HISS run on monoclinic HfO2, B at an interstitial site (B_{i}), net spin 0 μB at charge +1 and 1 μB at charge 0 (remark: one charge is never the lowest (negative U); such values missed their lab check) finished: structural relaxation energy of the q = +1 state from the atomic positions of the q = 0 state = 1.59 eV, Huang–Rhys factor in charge state +1, starting from the geometry of charge state 0 = 38, effective vibrational quantum ħΩ at charge +1 along the generalized coordinate Q between charge states +1 and 0 = 38 meV, effective vibrational quantum ħΩ at charge 0 along the generalized coordinate Q between charge states +1 and 0 = 38 meV
DD-r2SCAN run on beta-Si3N4 [P63/m], Cd on Si's site, net spin 1 μB at charge -1 and 0 μB at charge -2 (remark: such values missed their lab check) finished: structural relaxation energy of the q = -1 state from the atomic positions of the q = -2 state = 0.84 eV, Huang–Rhys factor in charge state -1, starting from the geometry of charge state -2 = 14, effective vibrational quantum ħΩ at charge -1 along the generalized coordinate Q between charge states -1 and -2 = 52 meV, structural relaxation energy of the q = -2 state from the atomic positions of the q = -1 state = 0.95 eV, Huang–Rhys factor in charge state -2, starting from the geometry of charge state -1 = 14, effective vibrational quantum ħΩ at charge -2 along the generalized coordinate Q between charge states -1 and -2 = 60 meV
r²SCAN run on low quartz (SiO2), substitutional B on the Si site (BSi), net spin 2 μB at charge +1 and 1 μB at charge 0, in a metastable form at charge 0 (remark: the same atoms are lower as another defect; one charge would lose its carrier to a band; from an extrapolated curve; such values missed their lab check) finished: structural relaxation energy of the q = +1 state from the atomic positions of the q = 0 state = 0.56 eV, Huang–Rhys factor in charge state +1, starting from the geometry of charge state 0 = 15